DFT results

## KNa2Se4V, (100)-oriented film, about 11 Å thick (on the ordered crystal's own axes)
PBEsol results
calculated smallest direct gap: 0.934 eV

## CuIr3Zn4 (100) [I4/mmm], 10.5 Å film
r²SCAN results
work function: 5.00 eV

## τ-MnAl [P4/mmm], Fe substituting for Al, 1 in 16
r2SCAN+rVV10 results
substitution energy E_sub: 0.66 eV

## CdO3Zn2 [I-4m2], substitutional Fe on the Zn site (Fe_Zn), 1 in 10
PBEsol results
remark: doubtful: the moment doesn't fit the electron count, so bands are partly filled on this k-mesh
total spin moment per cell: 4.815 Bohr magnetons
largest local magnetic moment (spin contribution): 3.617 Bohr magnetons

## orthorhombic beryllium silicon nitride (010) [Pna2_1], 5.7 Å film
HSE12s results
calculated smallest direct gap: 5.552 eV

## HfMg2Pd9 [P4/mmm]
r²SCAN results
a-axis lattice constant: 3.958 angstrom
c lattice constant: 11.81 angstrom

## 1T-niobium ditelluride [P-3m1], substitutional Sn on the Te site (Sn_Te), 25% Sn
HSE12s results
electronic density of states near the Fermi level (within about 0.4 eV): 0.509 states/eV per atom

## Bi2MoTi5 [I4/mmm]
r2SCAN+SOC results
electronic density of states near the Fermi level (within about 0.4 eV): 0.861 states/eV per atom

## cerium fluorosulfide (CeSF) [P4/nmm], (001)-oriented surface, 13.8 Å film
HSE06 results
remark: doubtful
CBM depth below vacuum: 4.98 eV

## ordered Hf0.8Ti0.2N (110) [I4/m], 14.9 Å film
MS-B86bl results
remark: doubtful: it includes the strain energy of another functional's geometry
surface energy per unit area: 2.25 J/m²

## Al4CN2O [I-42m]
LDA results
calculated largest energy gap near the Fermi level: 1.914 eV
calculated HOMO-LUMO gap: 1.914 eV

## Sr2PbO4-type cadmium stannate
LC-ωPBE results
calculated largest energy gap near the Fermi level: 7.451 eV
calculated HOMO-LUMO gap: 7.451 eV

## C4Mo2NbTi [P-1], neutral Nb vacancy defect (Vac_Nb), 32-atom cell
PBEsol results
electronic density of states near the Fermi level (within about 0.4 eV): 0.347 states/eV per atom

## Mo15Nb [Pm-3m], neutral Nb-on-Mo antisite defect (Nb_Mo) (site 4 of 4), 32-atom cell
r²SCAN results
average outward displacement of the defect's nearest neighbors: 0.021 angstrom
maximum host-atom displacement: 0.024 angstrom

## As2Ba3BiNa3 [P-62m]
optB88-vdW results
calculated band gap: 0.76 eV

## ordered Zr0.5Ti0.5As (11-20) [R3m], 3.7 Å film
MS-B86bl results
work function: 4.18 eV

## AgCa4Mg [P4/mmm], neutral native Ca interstitial (Ca_i), 24-atom cell
HSE06 results
electronic density of states near the Fermi level (within about 0.4 eV): 0.690 states/eV per atom

## ordered BaTa2.5Nb1.5O6 [Fmmm]
optB86b-vdW results
remark: doubtful: it includes the strain energy of another functional's geometry
formation energy referenced to the P4/mmm phases of BaNb4O6 and BaTa4O6: -5.895 meV per atom

## LaPbSbO6 [P312], (11-20) surface, 8.2 Å film
r2SCAN+rVV10 results
calculated band gap: 2.12 eV

## PbSSe3Zn3 [Pmm2]
DD-r2SCANH results
calculated band gap: 1.56 eV

## CoNiRu2 [P-6m2]
PBEsol+SOC results
calculated band gap: 0.00 eV

## As4Fe (001) [C2/m], 18.6 Å film
SevenNet-l3i5 (machine-learned potential) results
surface energy per unit area: 0.74 J/m²

## InGa5TeSe5, neutral In-on-Ga antisite (site 1 of 5) in a sheet, 36-atom cell
HSE06 results
calculated largest energy gap near the Fermi level: 2.421 eV
calculated HOMO-LUMO gap: 2.421 eV

## CoZnZr [P-62m]
MACE-MPA-0 (machine-learned potential) results
G_VRH: 43.29 GPa
aggregate Young's modulus Y (VRH): 116.8 GPa
elastic stiffness c11: 173.7 GPa
elastic stiffness c12: 96.87 GPa
elastic stiffness c13: 113.6 GPa
elastic stiffness c33: 167.9 GPa

## Au2RhSc [P4/mmm], neutral Au-on-Sc antisite defect (Au_Sc), 32-atom cell, from the pure elements
r2SCAN-L results
remark: doubtful: it includes the strain energy of another functional's geometry
formation energy E_f: 2.80 eV

## A-type yttrium oxide, substitutional Ta on the Y site (Ta_Y), 1 in 18
PBEsol results
total spin moment per cell: 2 Bohr magnetons
largest local magnetic moment (spin contribution): 0.669 Bohr magnetons

## Pt6Rh2Ru [C2/m], neutral Ru-on-Rh antisite defect (Ru_Rh), 36-atom cell, from the pure elements
r²SCAN results
formation energy E_f: 0.05 eV

## beta-zirconium monosilicide [Cmcm], substitutional Ti on the Zr site (Ti_Zr), 1 in 12
N12 results
electronic density of states near the Fermi level (within about 0.4 eV): 0.358 states/eV per atom

## N2OTaY (100) [Pnma], 5.7 Å film
PBEsol results
surface energy per unit area: 1.53 J/m²

## Se5Te2Zn7 [R3m], substitutional Cl on the Se site (Cl_Se) (site 2 of 5), 1 in 15
r²SCAN results
calculated largest energy gap near the Fermi level: 0.836 eV
calculated HOMO-LUMO gap: 0.000 eV

## SbScSe2Te [Cm]
LDA results
calculated band gap: 0.50 eV

## As2MgNi4 [P4_2/mnm]
PBEsol results
elastic stiffness c33: 247.7 GPa
elastic stiffness c44: 53.92 GPa
Hill-averaged Poisson ratio: 0.370
vL (polycrystal): 5.362 km s⁻¹
shear sound speed (polycrystalline): 2.438 km s⁻¹
elastic-constant Debye temperature TD: 346.7 K